{"compound": "Lu₄O₄Se₃", "space_group": "Amm2", "method": "r2SCAN shifted to the HSE06 gap", "calculated blueshift of the absorption onset from the bandgap [eV]": 0.46, "direct absorption edge (α = 10 μm⁻¹) [eV]": 2.33, "α_direct at λ = 589 nm [per μm]": 0.013, "ideal solar cell efficiency η (thickness L = 0.5 μm, direct absorption) [%]": 13.4}
{"compound": "HfTiSn", "space_group": "P6₃/mmc", "method": "r2SCAN", "per-atom electron population of the occupied Hf(5d) states": 3.2, "centroid of the occupied Hf 5d PDOS (EF = 0) [eV]": -1.82, "per-atom electron population of the occupied Ti(3d) states": 3.0, "centroid of the occupied Ti 3d PDOS (EF = 0) [eV]": -1.48, "per-atom electron population of the occupied Sn(5s) states": 1.3, "centroid of the occupied Sn 5s PDOS (EF = 0) [eV]": -8.37}